First-principles data

With HSE06, we obtain for the (11-20) surface of rhombohedral PdMnS2 in R-3m (film thickness 4.7 Å) a D(E) averaged from about 0.2 eV below to about 0.2 eV above EF of 0.159 states/eV per atom, a spin polarization P close to the Fermi level of 62.25 % and a largest on-site spin moment of 4.224 Bohr magnetons.
With r2SCAN, we obtain for a (10-10)-oriented film of Pt2RuSc3 (~12 Å thick ({211} of the parent cubic lattice), outermost Pt replaced by Cu) (remark: doubtful) a D(E) averaged from about 0.2 eV below to about 0.2 eV above EF of 0.500 states/eV per atom.
With rVV10, we obtain for a sheet of Na2TcI6 in R-3 (3 layers) a D(E) averaged from about 0.2 eV below to about 0.2 eV above EF of 1.206 states/eV per atom.
With HSE06, we obtain for the (101) surface of tetragonal Ir5Mo4V in P4/mmm (film thickness 10.8 Å) a D(E) averaged from about 0.2 eV below to about 0.2 eV above EF of 0.612 states/eV per atom.
With PBEsol, we obtain for CrB-type NbB a D(E) averaged from about 0.2 eV below to about 0.2 eV above EF of 0.246 states/eV per atom and an average electron speed at the Fermi level of 5.668 10⁵ m/s.
With HSEsol, we obtain for the (100) surface of TiV5 in Cmmm (4.3 Å film) a D(E) averaged from about 0.2 eV below to about 0.2 eV above EF of 0.725 states/eV per atom.
Calculations on MgAuZn2 in I4/mmm with r2SCAN+SOC yield a D(E) averaged from about 0.2 eV below to about 0.2 eV above EF of 0.186 states/eV per atom and an average electron speed at the Fermi level of 11.16 10⁵ m/s.
Calculations on rhombohedral Zn6NiIrBa2 in R-3m with LDA yield a D(E) averaged from about 0.2 eV below to about 0.2 eV above EF of 0.373 states/eV per atom.
Calculations on the (10-11) surface of VMo6 in R-3m (3.7 Å film) with HSE12s yield a D(E) averaged from about 0.2 eV below to about 0.2 eV above EF of 0.749 states/eV per atom.
With PBEsol, we obtain for tetragonal Cu2PdTi2 in P4/nmm a D(E) averaged from about 0.2 eV below to about 0.2 eV above EF of 0.534 states/eV per atom, an arithmetic mean of the Voigt and Reuss shear moduli of 63.22 GPa, a Young's modulus (Voigt–Reuss–Hill average) of 167.7 GPa, an elastic constant C11 of 196.2 GPa, an elastic constant C12 of 157.2 GPa and an elastic constant C13 of 121.7 GPa.
With HISS, we obtain for the (0001) surface of rhombohedral Al4Ni2Co in R-3m (film thickness 6.5 Å) a D(E) averaged from about 0.2 eV below to about 0.2 eV above EF of 0.293 states/eV per atom.
Calculations on tetragonal Al5Ni3PtRu in P4mm with PBEsol yield a D(E) averaged from about 0.2 eV below to about 0.2 eV above EF of 0.416 states/eV per atom, an arithmetic mean of the Voigt and Reuss shear moduli of 79.10 GPa, a Young's modulus (Voigt–Reuss–Hill average) of 207.9 GPa, an elastic constant C11 of 238.9 GPa, an elastic constant C12 of 161.2 GPa and an elastic constant C13 of 154.9 GPa.
With r2SCAN, we obtain for a (110)-oriented film of GaIr2W (≈10 Å thick, Ga → Al substitution at the outermost Ga sites) a D(E) averaged from about 0.2 eV below to about 0.2 eV above EF of 0.587 states/eV per atom.
Calculations on the (010) surface of eta-Sn4Au in Ccce (film thickness 5.9 Å) with HSEsol (remark: doubtful) yield a D(E) averaged from about 0.2 eV below to about 0.2 eV above EF of 0.424 states/eV per atom.
With r2SCAN, we obtain for the (110) surface of monoclinic Al7Ti3 in C2/m (film thickness 3.7 Å) a D(E) averaged from about 0.2 eV below to about 0.2 eV above EF of 0.659 states/eV per atom.
Calculations on the (001) surface of orthorhombic ScYSb2 in Pmmn (film thickness 8.4 Å) with r2SCAN+rVV10 yield a D(E) averaged from about 0.2 eV below to about 0.2 eV above EF of 0.118 states/eV per atom.
Calculations on the (001) surface of monoclinic Ag6Au2Mn in C2/m (film thickness 12.1 Å) with r2SCAN yield a D(E) averaged from about 0.2 eV below to about 0.2 eV above EF of 0.283 states/eV per atom and a largest on-site spin moment of 4.434 Bohr magnetons.
Calculations on a (110)-oriented film of GaIrRuCr (≈10 Å thick, Cr → V substitution at the outermost Cr sites) with PBEsol yield a D(E) averaged from about 0.2 eV below to about 0.2 eV above EF of 0.789 states/eV per atom, a spin polarization P close to the Fermi level of 45.81 % and a largest on-site spin moment of 2.114 Bohr magnetons.
Calculations on the (001) surface of orthorhombic NiNbAs in Pnma (film thickness 10.8 Å) with r2SCAN yield a D(E) averaged from about 0.2 eV below to about 0.2 eV above EF of 0.531 states/eV per atom.
Calculations on the (110) surface of ScZrNi2 in Fm-3m (4.5 Å film) with GAM yield a D(E) averaged from about 0.2 eV below to about 0.2 eV above EF of 0.999 states/eV per atom.
Calculations on the (010) surface of PdNiAu2Sn6 in P21/c (12.8 Å film) with r2SCAN yield a D(E) averaged from about 0.2 eV below to about 0.2 eV above EF of 0.389 states/eV per atom.
With HISS, we obtain for Al in R-3m a D(E) averaged from about 0.2 eV below to about 0.2 eV above EF of 0.347 states/eV per atom and an average electron speed at the Fermi level of 14.33 10⁵ m/s.
Calculations on the (100) surface of tetragonal AuPd3 in I4/mmm (film thickness 3.9 Å) with HSE06 yield a D(E) averaged from about 0.2 eV below to about 0.2 eV above EF of 0.555 states/eV per atom.
With HSE06, we obtain for monoclinic Ag4Au3 in C2/m a D(E) averaged from about 0.2 eV below to about 0.2 eV above EF of 0.210 states/eV per atom.